DFT results

orthorhombic dilithium iron tetrachloride in Imma, orthorhombic
functional: a test of r2SCAN+U's magnetic order (no splitting calculated)
mean altermagnetic splitting in HSE06: 0.000 eV

Ge2 O6 Th1 in P3̄1m, trigonal, gap: HSE06
functional: the Bethe-Salpeter equation (on r2SCAN's bands)
binding energy of the lowest singlet exciton by the Bethe-Salpeter equation: 0.956 eV
height of the first bright exciton above the lowest singlet: 294 meV
total oscillator strength of the first bright exciton: 0.17 per nm³
best-polarised oscillator strength of the first bright exciton: 0.3 per nm³
height of the lowest singlet exciton above the lowest triplet: 18.4 meV

Co1 Si1 W1 in Cmcm, orthorhombic
functional: r2SCAN+rVV10
net magnetic moment: 0.00 μB/atom

H3PO2 in P21212
functional: PBE
net magnetic moment: 0.00 μB/atom

Ba4MgO5 in P4/nmm
functional: r2SCAN
formation energy: -2.79 eV/atom

scheelite-type barium molybdate(VI)
functional: HSE06
formation energy: -2.58 eV/atom
observed: formation enthalpy -373.8 kcal/mol (298 K)

Ba1 P2 in C2/c, monoclinic
functional: diffusion Monte Carlo on cohesion (with LDA's fixed nodes)
cohesive energy by diffusion Monte Carlo: 3.84 eV per atom

LiMnTiCl6 in P312
functional: r2SCAN+U+rVV10
volume: 22.0 Å³/atom

ZrPt4 in I4/m
functional: PBE
volume: 16.6 Å³/atom

Pt4Zn5Ga3 in P-43m
functional: r2SCAN
net magnetic moment: 0.00 μB/atom

Be1 F1 N3 Zr2 in P2₁, monoclinic
functional: r2SCAN
net magnetic moment: 0.00 μB/atom

As1 Co1 P2 in Immm, orthorhombic
functional: r2SCAN
density: 5.34 g/cm³
energy above competing phases: 46 meV/atom
cohesive energy: 3.98 eV/atom
states at Fermi level: 0.01 per eV per atom